Simulation summary

HRhTe2 [Pmn21] | GGA-PBEsol | computed energy gap: 0.00 eV
Sc2N [P63mc] | HSE | computed energy gap: 0.00 eV